Computed values

| Crystal | Case | Functional | Remark | Transition level above valence band of Ge (+1/-1) [eV] |
|---|---|---|---|---|
| interstitial H near the interface of GeO2 on Ge(111) | 2.2 Å into the amorphous GeO2 from interface 1, bonded to 1 O at charge +1, bonded to 1 O at charge -1 | HISS | one site in one model; the H stays a proton, with its electrons on the stack's own atoms; the same calculation in HSE06 missed its lab check | 0.93 |